[LDA] PdPt3Ni4Ge2Ti2 (I4mm) (remark: doubtful: the average over energy may be far from the value at the Fermi level itself, and can even change the other way): density of states within about 0.4 eV of the Fermi energy = 0.476 states/eV per atom
[r2SCAN+rVV10] TiAl3-type Pd3In (I4/mmm), Sb on the Pd site (Sb_Pd) (site 2 of 2), 16.7% Sb: density of states within about 0.4 eV of the Fermi energy = 0.364 states/eV per atom
[HSE12] CaTi2O4 (Cmcm), Hf substituting for Ca, 1 in 6 (remark: doubtful: the cell isn't fully relaxed): density of states within about 0.4 eV of the Fermi energy = 0.098 states/eV per atom
[MS-PBEl] MgYZn4 (P6/mmm), neutral Mg self-interstitial (Mg_i), 36-atom cell: density of states within about 0.4 eV of the Fermi energy = 0.445 states/eV per atom
[PBEsol] BaLaTi2O5 (P4/mmm), neutral La self-interstitial (La_i), 36-atom cell: density of states within about 0.4 eV of the Fermi energy = 0.377 states/eV per atom
[r2SCAN] Fe6CoPd3Ni2 (P4mm): density of states within about 0.4 eV of the Fermi energy = 0.662 states/eV per atom, spin polarization near the Fermi level = -62.20 %, GH = 75.22 GPa, isotropic Young's modulus in the Voigt–Reuss–Hill (VRH) scheme = 198.3 GPa, C11 = 305.4 GPa, C12 = 82.95 GPa
[r2SCAN-L] Mo3VS2Se6 (Pm): density of states within about 0.4 eV of the Fermi energy = 0.309 states/eV per atom
[LDA] Ca4SnP (P4/mmm), Bi on the Sn site (Bi_Sn), 1 in 4: density of states within about 0.4 eV of the Fermi energy = 0.574 states/eV per atom